Computed values

HfCuSi2 [P4/nmm, tetragonal]
functional: LDA
remark: doubtful: it includes the strain energy of another functional's geometry
heat of formation: -0.54 eV per atom

Hg3Ga3Te2SeI3 [P31m]
functional: PET-MAD-S 1.6+D3(BJ) (machine-learned potential)
heat of formation: -0.49 eV per atom

Ga3Bi3TeSe5 [Cm, monoclinic]
functional: MACE-MPA-0 (machine-learned potential)
heat of formation: -0.31 eV per atom

KMg4Sb3 [P4/mmm, tetragonal]
functional: PBEsol
heat of formation: -0.46 eV per atom

CdAlPSe [R3m, rhombohedral]
functional: LAK
remark: doubtful: it includes the strain energy of another functional's geometry
heat of formation: -0.71 eV per atom

LaLuInF7 [Amm2, orthorhombic]
functional: r²SCAN
heat of formation: -3.81 eV per atom

In3Ga2P4As [Imm2, orthorhombic]
functional: r²SCAN+rVV10
heat of formation: -0.38 eV per atom

In2Ga2AlP5 [I-4m2, tetragonal]
functional: r²SCAN+rVV10
heat of formation: -0.47 eV per atom

CdMgSSe [P-4m2, tetragonal]
functional: AM05
heat of formation: -0.93 eV per atom

Cu2Ag2Zn [I4/mmm, tetragonal]
functional: PET-OMat-S (machine-learned potential)
heat of formation: 0.00 eV per atom

TiNb2CN2 [I4mm]
functional: r²SCAN+SOC
heat of formation: -1.24 eV per atom

Y2Ag2Se3S [Cm, monoclinic]
functional: revTPSS
remark: doubtful: it includes the strain energy of another functional's geometry
heat of formation: -1.26 eV per atom